- Ag4AuBr5 [R3m]: r²SCAN+rVV10 mean Ag Bader volume 24.4 Å^3, mean Au Bader volume 28.2 Å^3, mean Br Bader volume 32.7 Å^3
- Sc2ZnGa2 [C2/m]: DFT-r2SCAN mean Sc Bader volume 12.6 Å^3, mean Zn Bader volume 18.6 Å^3, mean Ga Bader volume 24.0 Å^3
- La2MgAl2 [P4/mbm]: DFT-r2SCAN mean La Bader volume 27.5 Å^3, mean Mg Bader volume 15.4 Å^3, mean Al Bader volume 35.7 Å^3
- Zr4Co2Ga5 [P2/m]: DFT-r2SCAN mean Zr Bader volume 14.8 Å^3, mean Co Bader volume 15.9 Å^3, mean Ga Bader volume 19.7 Å^3
- BaMg2PtSi [I4mm]: DFT-r2SCAN mean Ba Bader volume 26.4 Å^3, mean Mg Bader volume 7.5 Å^3, mean Pt Bader volume 40.0 Å^3, mean Si Bader volume 35.9 Å^3
- CaBiO2At [I4mm]: DFT-r2SCAN mean Ca Bader volume 13.1 Å^3, mean Bi Bader volume 21.8 Å^3, mean O Bader volume 14.6 Å^3, mean At Bader volume 47.4 Å^3
- CsKZnH4 [Cmcm]: DFT-r2SCAN mean Cs Bader volume 41.3 Å^3, mean K Bader volume 24.1 Å^3, mean Zn Bader volume 17.7 Å^3, mean H Bader volume 15.0 Å^3
- Y6InSi2 [Immm]: DFT-r2SCAN mean Y Bader volume 22.2 Å^3, mean In Bader volume 45.8 Å^3, mean Si Bader volume 30.6 Å^3
- In2GaAlS4 [I-4]: r²SCAN+rVV10 mean In Bader volume 27.8 Å^3, mean Ga Bader volume 12.6 Å^3, mean Al Bader volume 5.4 Å^3, mean S Bader volume 29.8 Å^3
- Ca2Pt3Ge2 [C2/m]: DFT-r2SCAN mean Ca Bader volume 13.2 Å^3, mean Pt Bader volume 23.9 Å^3, mean Ge Bader volume 18.0 Å^3
- Sr4RhZn3 [Pmm2]: DFT-r2SCAN mean Sr Bader volume 23.9 Å^3, mean Rh Bader volume 38.0 Å^3, mean Zn Bader volume 34.9 Å^3
- PtIn4Ga [I41/amd]: DFT-r2SCAN mean Pt Bader volume 25.9 Å^3, mean In Bader volume 22.7 Å^3, mean Ga Bader volume 21.6 Å^3